Calculated properties

At the DFT (PBEsol) level, monoclinic Ca2Ti3O8 (C2/m) (pressure: 15 GPa) (remark: without LO-TO splitting) shows a maximum zone-center phonon frequency (no LO-TO splitting) of 745 1/cm.